Simulation summary

With HSE06 ΔSCF on r2SCAN+rVV10 geometries, we obtain for a surface Hf atom (bonded to 4 F and O, and to 2 O of the adsorbate; 0.3 Å above the adsorbate-free surface's top heavy atom) beside intact adsorbed Si(OEt)4 on fluorinated monoclinic HfO2(-111) surface (18.3 F/nm²) (areal coverage of 0.76 per square nanometer) (remark: its lab check passed, but had no case like this; the surface is metastable, as it has a lower form; its calibration, in a metal, may not carry over; a bond of the surface opens; less sure for a transition metal in a compound) a core-level Hf 4f7/2 binding energy (from the vacuum level of the adsorbate-free surface, calibrated to one measured line) of 24.78 eV.